barium lanthanum ruthenium oxide (Ba2LaRuO6) [P-1, no. 2], at a pressure of 16 GPa
functional: r2SCAN
remark: not the ground state
net magnetic moment μ: 0.30 Bohr magnetons per atom